SnCuIrHf (F-43m) was studied in DFT (r2SCAN), where its theoretical bandgap energy equals 0.23 eV.

CsLaTa2O7 (P4/mmm) was studied in hybrid DFT (HSE06), where its theoretical bandgap energy equals 3.83 eV.

A (0001)-oriented surface of Pt6Ir2V (P-31m) was studied in DFT (r2SCAN), where its surface energy equals 1.55 J/m^2.

Within DFT (r2SCAN), ordered CoGe0.25Si1.75 (P-43m) is found to have an atomic volume of 12.7 Å³/atom.